Computed values

## Ge3Si (P-4m2), +3% uniaxial strain along [001]
r2SCAN meta-GGA results
average Poisson strain: -0.737 %

## orthorhombic BeCdSeTe (No. 25), +1.5% biaxial strain in the (100) plane
GGA-PBEsol results
calculated minimum vertical band gap: 0.759 eV

## In4Ga3P3As4 (R3m), -1.5% uniaxial strain along [0001]
HSE06 hybrid DFT results
calculated electronic band gap: 0.8 eV

## CsNaMoCl6 (P312), +1.2% biaxial strain in the (0001) plane
r²SCAN+rVV10 results
net spin moment: 0.2 μB per atom